We ran PBEsol on HSE06 geometries on the point defect Al_In in bixbyite In2O3 [Ia-3, No. 206] (charge +1, spin 1/2, on the In site with 6 O at a mean 2.19 Å, about C2 symmetry, nucleus: In with 6 O at 2.12 to 2.24 Å, 5.1 Å from the atom with the most spin, mean of 2 alike) (remark: the isotropic part lacks core polarization) and found that its ¹¹⁵In isotropic hyperfine constant is -8.03 MHz and its axial component of the ¹¹⁵In hyperfine tensor, (A∥ − a_iso)/2 is 0.53 MHz. When an In_Hf-V_O pair in monoclinic HfO2 [P21/c, No. 14] (charge +2, spin 1/2, on the O site with 3 Hf at a mean 2.08 Å, about C1 symmetry, nucleus: In with 6 O at 2.09 to 2.22 Å, part of the defect, 2.2 Å from the atom with the most spin) is calculated with r²SCAN on HSE06 geometries (remark: the isotropic part lacks core polarization), the ¹¹⁵In isotropic hyperfine constant is -129 MHz and the axial component of the ¹¹⁵In hyperfine tensor, (A∥ − a_iso)/2 is 1.95 MHz. When a W_In-V_In pair in InGaZnO4 [P2/m, No. 10] (Ga and Zn ordered in rows, charge +2, spin 1, on the In site with 6 O at a mean 2.19 Å and the In site with 6 O at a mean 2.19 Å, about C2 symmetry, nucleus: In with 6 O at 2.11 to 2.22 Å, 2.22 Å from the atom with the most spin, mean of 2 alike) is calculated with DFT-HSE06 (remark: the isotropic part lacks core polarization), the ¹¹⁵In isotropic hyperfine constant is -41.3 MHz and the axial component of the ¹¹⁵In hyperfine tensor, (A∥ − a_iso)/2 is -1.12 MHz. When the point defect V_In in zinc-blende InP (charge -2, spin 1/2, about C3v symmetry, nucleus: In with 4 P at 2.56 Å, 4.79 Å from the atom with the most spin, mean of 3 alike) is calculated with PBEsol on HSE06 geometries (remark: the isotropic part lacks core polarization), the ¹¹⁵In isotropic hyperfine constant is -14.1 MHz and the axial component of the ¹¹⁵In hyperfine tensor, (A∥ − a_iso)/2 is -0.33 MHz.